First-principles data

Q: What does r²SCAN+D4 give for S₂O₃Br₃ in C2, #5?
A: The mass per unit volume is 2.98 g/cm3 and the formation energy ΔEcp relative to the most competing phases is 139 meV per atom.